amorphous InZnO_x (In/Zn = 2/1), O atom (bonded to 3 In and 1 Zn at 2.11 to 2.16 Å), quenched structure 3, no defects
functional: r2SCAN with semicore states
remark: such values missed their lab check; a learned potential made the glass
electric quadrupole coupling constant C_Q of the O-17 nucleus: -2.26 MHz

amorphous InGaO_x (In/Ga = 2/1), O atom (bonded to 2 In and 1 Ga at 1.84 to 2.10 Å), quenched structure 7, no defects
functional: r2SCAN with semicore states
remark: such values missed their lab check; a learned potential made the glass
electric quadrupole coupling constant C_Q of the O-17 nucleus: 5.50 MHz

In-Ga-Zn oxide (amorphous, 3:2:1 metal atomic ratio), O atom (bonded to 3 In and 1 Ga; 3.40 Å from the defect) at interstitial H (charge -1; as a hydroxyl; nearest metals Ga at 2.5 Å, Ga at 2.6 Å, Ga at 2.6 Å, In at 2.8 Å and In at 2.8 Å)
functional: r2SCAN
remark: such values missed their lab check; a learned potential made the glass; it may ionize in a larger cell; metals trap two of the electrons, and in HSE06 such forms are almost never as stable as charge +1; includes a lasting rearrangement of the glass; the sign means little, as η is near 1
electric quadrupole coupling constant C_Q of the O-17 nucleus: 2.13 MHz
quadrupole asymmetry parameter η: 0.95

amorphous Ga-Zn oxide (Ga:Zn = 2:1), O atom (bonded to 2 Ga and 2 Zn; 2.73 Å from the defect) at an O vacancy (charge +2; the missing O was bonded to 3 Ga; nearest metals Ga at 2.7 Å, Ga at 2.7 Å, Ga at 3.3 Å, Zn at 3.3 Å and Ga at 3.3 Å)
functional: LAK on r2SCAN geometries
remark: such values missed their lab check; a learned potential made the glass
electric quadrupole coupling constant C_Q of the O-17 nucleus: -4.45 MHz

In-Ga-Zn oxide (amorphous, 2:3:1 metal atomic ratio), O atom (bonded to 3 In and 1 Ga; to 2 In and 1 Ga without the defect; 2.63 Å from the defect) at an O vacancy holding one H (charge +1; as H on metal; the missing O was bonded to 1 In, 2 Ga and 1 Zn; nearest metals Ga at 1.8 Å, Zn at 2.2 Å, In at 2.4 Å, Ga at 3.1 Å and Zn at 3.5 Å)
functional: r2SCAN
remark: such values missed their lab check; a learned potential made the glass; includes a lasting rearrangement of the glass
electric quadrupole coupling constant C_Q of the O-17 nucleus: -4.16 MHz
quadrupole asymmetry parameter η: 0.84

Ga₂O₃ with an amorphous structure, O atom (bonded to 3 Ga; 3.06 Å from the defect) at an O vacancy (charge 0; the missing O was bonded to 3 Ga; nearest metals Ga at 1.4 Å, Ga at 1.7 Å, Ga at 2.3 Å, Ga at 3.3 Å and Ga at 3.4 Å)
functional: LAK on r2SCAN geometries
remark: such values missed their lab check; a learned potential made the glass; includes a lasting rearrangement of the glass
electric quadrupole coupling constant C_Q of the O-17 nucleus: 4.62 MHz

amorphous In-Ga oxide (In:Ga = 1:2), O atom (bonded to 2 In and 1 Ga; 2.39 Å from the defect) at interstitial H (charge -1; as H on metal; nearest metals Ga at 1.5 Å, Ga at 1.9 Å, Ga at 2.8 Å, In at 3.0 Å and Ga at 3.1 Å)
functional: HSE06 on r2SCAN geometries
remark: such values missed their lab check; a learned potential made the glass; usually not the lowest form at this charge
electric quadrupole coupling constant C_Q of the O-17 nucleus: 5.54 MHz

amorphous InGaO_x (In/Ga = 3/1), O atom (bonded to 3 In and 1 Ga; 3.72 Å from the defect) at interstitial H (charge +1; as a hydroxyl; nearest metals Ga at 2.4 Å, In at 2.6 Å, In at 2.7 Å, In at 2.9 Å and In at 3.1 Å)
functional: HSE06 on r2SCAN geometries
remark: such values missed their lab check; a learned potential made the glass
electric quadrupole coupling constant C_Q of the O-17 nucleus: 2.25 MHz

amorphous In-Zn oxide (In:Zn = 1:5), O atom (bonded to 4 Zn; 3.45 Å from the defect) at an O vacancy (charge +2; the missing O was bonded to 4 Zn; nearest metals Zn at 1.7 Å, Zn at 2.4 Å, Zn at 2.7 Å, Zn at 2.9 Å and In at 3.1 Å)
functional: HSE06 on r2SCAN geometries
remark: such values missed their lab check; a learned potential made the glass; includes a lasting rearrangement of the glass
electric quadrupole coupling constant C_Q of the O-17 nucleus: 1.76 MHz

amorphous InZnO_x (In/Zn = 5/1), O atom (bonded to 3 In and 1 Zn; 2.58 Å from the defect) at interstitial H (charge +1; as a hydroxyl; nearest metals In at 2.4 Å, In at 2.6 Å, Zn at 2.8 Å, In at 2.8 Å and In at 2.8 Å)
functional: r2SCAN
remark: such values missed their lab check; a learned potential made the glass
electric quadrupole coupling constant C_Q of the O-17 nucleus: 3.02 MHz
quadrupole asymmetry parameter η: 0.48

amorphous InGaO_x (In/Ga = 1/1), O atom (bonded to 3 In and 1 Ga; 3.20 Å from the defect) at an O vacancy holding one H (charge +1; as H on metal; the missing O was bonded to 1 In and 2 Ga; nearest metals Ga at 1.6 Å, In at 2.2 Å, Ga at 2.8 Å, In at 3.4 Å and Ga at 3.6 Å)
functional: r2SCAN
remark: such values missed their lab check; a learned potential made the glass; includes a lasting rearrangement of the glass
electric quadrupole coupling constant C_Q of the O-17 nucleus: -2.42 MHz
quadrupole asymmetry parameter η: 0.43

amorphous GaZnO_x (Ga/Zn = 5/1), O atom (bonded to 2 Ga and 1 Zn at 1.84 to 2.07 Å), quenched structure 7, no defects
functional: LAK on r2SCAN geometries
remark: such values missed their lab check; a learned potential made the glass
electric quadrupole coupling constant C_Q of the O-17 nucleus: -4.84 MHz

amorphous InZnO_x (In/Zn = 1/2), O atom (bonded to 1 In and 3 Zn; 3.07 Å from the defect) at an O vacancy with one H 2.9 Å away (charge -1; as H on metal; the missing O was bonded to 4 Zn; the metals nearest to the vacant site are Zn at 1.5 Å, Zn at 1.6 Å, Zn at 1.8 Å, Zn at 2.3 Å and Zn at 3.2 Å)
functional: HSE06 on r2SCAN geometries
remark: such values missed their lab check; a learned potential made the glass; it may ionize in a larger cell; metals trap two of the electrons, and in HSE06 such forms are almost never as stable as charge +1
electric quadrupole coupling constant C_Q of the O-17 nucleus: -3.32 MHz

InGaZnO₄ with an amorphous structure, O atom (bonded to 3 In; 2.41 Å from the defect) at interstitial H (charge +1; as a hydroxyl; nearest metals In at 2.5 Å, Zn at 2.5 Å, Zn at 2.5 Å, Ga at 2.8 Å and Zn at 3.1 Å)
functional: LAK on r2SCAN geometries
remark: such values missed their lab check; a learned potential made the glass
electric quadrupole coupling constant C_Q of the O-17 nucleus: 4.36 MHz

amorphous InGaO_x (In/Ga = 1/5), O atom (bonded to 1 In and 2 Ga; 2.80 Å from the defect) at an O vacancy holding one H (charge +1; as H on metal; the missing O was bonded to 1 In and 2 Ga; nearest metals Ga at 1.7 Å, In at 2.1 Å, Ga at 2.3 Å, Ga at 3.2 Å and Ga at 3.4 Å)
functional: r2SCAN
remark: such values missed their lab check; a learned potential made the glass
electric quadrupole coupling constant C_Q of the O-17 nucleus: 5.26 MHz
quadrupole asymmetry parameter η: 0.37

In-Ga-Zn oxide (amorphous, 1:3:6 metal atomic ratio), O atom (bonded to 2 Ga and 1 Zn; 3.71 Å from the defect) at interstitial H (charge +1; as a hydroxyl; nearest metals Zn at 2.3 Å, Zn at 2.4 Å, Zn at 2.8 Å, Zn at 2.9 Å and In at 2.9 Å)
functional: HSE06 on r2SCAN geometries
remark: such values missed their lab check; a learned potential made the glass
electric quadrupole coupling constant C_Q of the O-17 nucleus: 6.05 MHz